Computed values

Q: What does DFT-r2SCAN give for MgCa₄Ba (Pmma)?
A: The volume is 44.1 Å³/atom.